Simulation summary

We ran PBEsol on layered hexagonal (held flat) Al0.67Sc0.33N with Y on 8.33% of the cation sites (clamped to the wurtzite phase's (0001) plane at +1% biaxial strain, one quasi-random Al28Sc16Y4N48 cell) (remark: not checked against measurements) and found that its a-axis lattice constant is 3.367 Å and its c is 4.495 Å. We ran rev-vdW-DF2 on Ru(C2H5)Cp(CO) adsorbed on Ru(0001) (remark: some starts fell apart, so it may be short-lived) and found that its net atoms-in-molecules (AIM) charge of the adsorbate is -0.39 e, its work function change upon adsorption at one adsorbate per 1.59 nm² is -0.86 eV and its top harmonic vibrational frequency of the adsorbed species is 3162 cm^-1. When the N_O–Mg_Hf center in monoclinic hafnia (space group P2_1/c) (charge +2, spin 1/2, on the O site with 3 Hf at a mean 2.08 Å, about C1 symmetry, nucleus: Hf with 7 O at 2.04 to 2.25 Å, 3.06 Å from the atom with the most spin) is calculated with PBEsol on HSE06 geometries (remark: the isotropic part lacks core polarization), the ¹⁷⁷Hf Fermi contact hyperfine interaction is 28.1 MHz and the axial hyperfine constant b of hafnium-177 with A∥ = a + 2b is 3.57 MHz. When the gas-phase dissociation HNEt2 → CH3CH2NHCH2 + CH3 (parent molecule: diethylamine) is calculated with ωB97M-V//ωB97X-D3(BJ) (remark: not checked against measurements), the 0 K bond dissociation energy is 3.45 eV. We ran r2SCAN on r2SCAN+rVV10 geometries on a C atom (in C10H9Ru; bonded to 2 C and Ru, and to Ir of the surface) of the adsorbed product of the step RuCp2 → C10H9Ru* + H* (RuCp2 dissociates at a C-H bond of a ring) on Ir(111) with a quarter monolayer of O adsorbed at fcc hollows in a (2×2) pattern (areal coverage of 0.98 per square nanometer) (remark: the product may have lower forms) and found that its ground-state partial charge on C from Bader analysis is -0.12 e, its Bader charge on core-ionised C, counting the hole's positive charge is -1.06 e and its adsorbate Bader electron gain in the core-hole state (overstates charge transfer) is 0.81. We ran rev-vdW-DF2 on r2SCAN+rVV10 geometries on the reaction Si-CH3 + H2 → Si-H + CH4 of one molecule with one Si-CH3 bond in OSG (SiCOH) with one methyl group per Si atom (modeled as Si22C22O33H66) (scission of one 1.85 Å bond chosen for its low-lying transition state, with 2 O and 2 C around the attacked silicon and 3 H and 1 Si around the leaving carbon, whose other bonds lie 111°, 111° and 113° from it) (remark: not checked against measurements; the glass is a bond-switching model) and found that its relative energy ΔE of the reactant complex (free gas + empty glass = 0) is -0.10 eV. We ran RPBE//rev-vdW-DF2 on the reaction Ti(CH3CH(CH2)CH3)F3* → Ti(CH3C(CH2)CH3)F3* + H* on Al-terminated γ-TiAl(110) (remark: the barrier may be too low, as DFT didn't follow the whole path) and found that its activation energy from the adsorbed reactant is 0.60 eV. We ran rev-vdW-DF2 on the band of the Mo-Cl stretch of Cl bonded to Mo (mixed with the skeletal bend at Mo bonded to Cl and three O; one mode per cell) at the reacting site after the step O-H* + MoO2Cl2 → O-MoO2Cl* + HCl on hydroxylated bixbyite In2O3(111) slab carrying 3.4 bridge-bonded OH per nm² (supercell cross-section 1.8 nm²) (remark: the product may have lower forms) and found that its average length of the stretching bonds is 2.272 Å. We ran r2SCAN + transition-state theory with a kT/h prefactor on trivalent Si center back-bonded to two N atoms and one O atom near the Si(001)/Si4O5N2 interface (1.9 Å into the amorphous Si4O5N2 from interface 1, total charge 0, reaction: Si-H + NH3 → Si-NH2 + H2) (remark: one path at one site in one model; a route with other bond changes is lower; an end point may not be fully relaxed; more than one step, with one saddle converged; not checked against measurements) and found that its decadic logarithm of the ZPVE-corrected rate constant of the reverse reaction in s⁻¹ at 125 °C is -20.2 and its decadic logarithm of the ZPVE-corrected rate constant of the reverse reaction in s⁻¹ at 400 °C is -6.4. When a free-standing (101) film of 8 cation layers cut from polar orthorhombic (Pca21) ZrO2 (polar axis c, with 4 H2O taken up on each face per 37 Å² cell) is calculated with r2SCAN on r2SCAN+rVV10 geometries (remark: not checked against measurements; it may have no barrier to the lower form; some molecules are loosely bound and turn easily; sensitive to the arrangement of H; only metastable), the difference in vacuum energy level, positively poled face minus negatively poled face is -2.91 eV. When an O atom (bonded to 1 In and 2 Ga; to 2 In and 1 Ga without the defect; 2.91 Å from the defect) at interstitial H (charge -1; as a hydroxyl; nearest metals Ga at 2.2 Å, In at 2.5 Å, Zn at 2.6 Å, Ga at 2.7 Å and Ga at 2.8 Å) in amorphous InGaZnO4 (cooled at 3 K/ps) is calculated with HSE06 on r2SCAN geometries (remark: such values missed their lab check; a learned potential made the glass; it may ionize in a larger cell; metals trap two of the electrons, and in HSE06 such forms are almost never as stable as charge +1; includes a lasting rearrangement of the glass), the ¹⁷O quadrupole coupling constant (C_Q) is 5.47 MHz. When cubic aluminum (space group Fm-3m) (under [211] uniaxial tensile stress) is calculated with r2SCAN (remark: past the first instability in r2SCAN), the spacing of the Al-Al neighbours stretched most by the load at 15% strain in tension is 3.129 Å, the spacing of the Al-Al neighbours stretched most by the load at 17.5% strain in tension is 3.183 Å, the spacing of the Al-Al neighbours stretched most by the load at 20% strain in tension is 3.238 Å and the spacing of the Al-Al neighbours stretched most by the load at 22.5% strain in tension is 3.293 Å.